Within DFT-PBEsol, an Ag2ClBr(100) slab (Fmm2, #42) (11.2 Å film) is found to have a VBM depth below vacuum of 6.09 eV.

Within WC, a La2CoAlO6(11-20) slab (R-3, #148) (10.7 Å film) is found to have a VBM depth below vacuum of 5.01 eV.